the reaction ZrCpCl2* → ZrCl2* + (Cp)* on Si-terminated ZrSi2(021) (axes c < a < b) | rev-vdW-DF2 (remark: this method missed its lab check; close to its periodic image, so may depend on the cell's size; the barrier may be too low, as DFT didn't follow the whole path; a much lower path may exist) | activation energy from the adsorbed reactant: 2.03 eV
bare W(110), reaction Hf(NEtMe)4 → Hf(NEtMe)3* + NEtMe* (Hf(NEtMe)4 = tetrakis(ethylmethylamido)hafnium) at a full inhibitor layer of (dimethylamino)trimethylsilane (bound by SiMe3(NMe2) → SiC5H14N* + ½ H2; 2.0 per nm²), 1.48 nm² cell, gas at 10 Pa | transition-state theory on optB88-vdW//r2SCAN+rVV10 (remark: not checked against measurements; its electronic state is in doubt; the inhibitors move aside, over an unknown barrier; with estimated vibrations) | log10 k<sub>fwd</sub> (k<sub>fwd</sub> in s⁻¹, adsorbed reactant) at 250 °C: -13.4
YF<sub>3</sub>(010), reaction Y* + 3 F* + H2(g) → Y vacancy + YHF2(g) + HF(g) at a top Y atom (originally bonded to 8 F), 1.66 nm² cell | rev-vdW-DF2//r2SCAN+rVV10 (remark: r2SCAN+rVV10 missed its lab check on which materials etch) | energy change of the overall reaction per etched atom: 7.96 eV
the gas-phase dissociative electron attachment e⁻ + Sn(NEtMe)2 → Sn(NEtMe)⁻ + NEtMe | PBE0-D3(BJ)//ωB97X-D3(BJ) (remark: not checked against measurements) | thermochemical threshold E<sub>th</sub>(0 K): 1.69 eV
gaseous BMe(NH2), name: amido(methyl)boron | ωB97M-V//ωB97X-D3(BJ) (remark: not checked against measurements) | ionisation energy (vertical): 7.29 eV | adiabatic ionization energy: 5.92 eV
monoclinic ZrO<sub>2</sub> (P21/c) alloyed with Ce at 6.25% of the metal sites, clamped to the polar phase's (111) plane at +3% biaxial strain, in its own lowest orientation, one quasi-random Zr30Ce2O64 cell | HSE06 on r2SCAN+rVV10 geometries (remark: not checked against measurements) | relative energy (polar Pca2_1 film = 0): -42.5 meV per formula unit
OH-terminated amorphous SiO<sub>2</sub> (4.1 OH nm⁻²), reaction C7H18NO2Si* + H* → C3H9N + C4H10O2Si* at a full inhibitor layer of (3-aminopropyl)triethoxysilane (bound by APTES + H* → SiC7H18NO2* + C2H6O; 1.4 per nm²), 1.45 nm² cell | transition-state theory on HSE06-D3(BJ)//r2SCAN+rVV10 (remark: r2SCAN+rVV10 missed its lab check on layers' densities and losses; a higher saddle may lie on the way; one patch of a glass that a learned potential made; the saddle covers only part of the step; the slab has a lower form) | E<sub>a</sub>(forward, 250 °C) in the Arrhenius rate law: 2.49 eV | log10(k<sub>f</sub>/s⁻¹) at 250 °C: -9.9 | log10 of the reverse rate constant in s⁻¹ at 250 °C: -5.9
Ti<sub>5</sub>Si<sub>3</sub> (titanium silicide) (P6<sub>3</sub>/mcm, #193), interstitial Na diffusion | r2SCAN meta-GGA (remark: not checked against measurements) | migration barrier E<sub>m</sub> (∥ [001]): 0.62 eV | upper bound on the migration barrier for three-dimensional diffusion: 4.16 eV | highest saddle-point energy along the Na diffusion path relative to bulk Na: 4.33 eV
polar orthorhombic HfO<sub>2</sub> containing Zr on 75% of the cation sites in a planar arrangement, adjacent cation planes normal to the b axis being filled in turn, stress-free, Zr24Hf8O64 cell, single domain, axis 1 the long one and 3 along the polarization as counted from fluorite | HSE06 hybrid DFT (remark: not checked against measurements) | piezoelectric modulus d<sub>33</sub>: -1.7 pm/V | piezoelectric modulus d<sub>31</sub>: -4.1 pm/V | piezoelectric modulus d<sub>32</sub>: -2.2 pm/V | piezoelectric modulus d<sub>15</sub>: -3.7 pm/V | piezoelectric modulus d<sub>24</sub>: 6.7 pm/V | effective d33,f of a film clamped by its substrate, along c: -3.45 pm/V
an isolated pair of neutral Kr and Rb atoms, lowest electronic state found, head-on collision, by centre-of-mass energy | scalar-relativistic LDA (remark: not checked against measurements) | r<sub>min</sub> at 1 eV: 2.542 Å | r<sub>min</sub> at 3 eV: 2.247 Å | r<sub>min</sub> at 10 eV: 1.893 Å | r<sub>min</sub> at 30 eV: 1.550 Å | r<sub>min</sub> at 100 eV: 1.175 Å | r<sub>min</sub> at 300 eV: 0.881 Å
clean Ru(0001), reaction Et2S → C2H5S* + C2H5* (Et2S = diethyl sulfide), 1.01 nm² cell | r2SCAN+rVV10 | C–S separation at the saddle point for the bond that breaks: 2.25 Å | lower bound on ν<sub>imag</sub> of the transition state: 306 cm⁻¹
H–Si(100)(2×1) with one Si–H bond per dimer atom, N atom (in C10H24MoN3; bonded to 2 C and Mo) of the adsorbed product of the step Si-H* + Mo(NtBu)2(NMe2)2 → Si-Mo(NtBu)2(NMe2)* + HNMe2, coverage 0.85 per nm² | HSE06 ΔSCF on r2SCAN+rVV10 geometries (remark: not checked against measurements; the product may have lower forms) | core-level N 1s binding-energy shift (relative to N bonded to 2 C and Mo in gaseous Mo(NtBu)2(NMe2)2): 0.11 eV
gaseous Sn(NEtMe)4, name: tetrakis(ethylmethylamido)tin | ωB97M-V without VV10//ωB97X-D3(BJ) | magnitude of the dipole moment: 0.53 D
aluminum incorporated at one Si lattice site 2.5 Å beneath the Si-terminated (112) surface of MoSi<sub>2</sub> (tetragonal) | r2SCAN+rVV10 on rescaled rev-vdW-DF2 geometries (remark: the same calculation in rev-vdW-DF2 missed its lab check on pure metals) | Al-for-Si substitution energy vs. solid aluminum and silicon: 0.13 eV | segregation energy relative to the equivalent site 4.4 Å below the surface (negative if this site is favored): 0.02 eV
the product complex of the gas-phase ligand exchange TiBr4 + Zn(C2H5)2 → Ti(C2H5)Br3 + Zn(C2H5)Br, singlet | ωB97X-D3(BJ) | entropy minus the summed entropies of the isolated reactants, all at 1 bar and 298 K: -167.2 J/(mol K) | length of the additional Ti-C bond between the two reactants: 2.51 Å | bond order (Mayer) of the additional Ti···C bonding interaction between the reactants: 0.24 | length of the additional Ti-H bond between the two reactants: 2.17 Å | bond order (Mayer) of the additional Ti···H bonding interaction between the reactants: 0.16 | length of the additional Br-Zn bond between the two reactants: 2.44 Å
dissociation of gas-phase AlS⁺ into Al⁺ and S | ωB97M-V//ωB97X-D3(BJ) (remark: not checked against measurements) | 0 K dissociation energy: 0.82 eV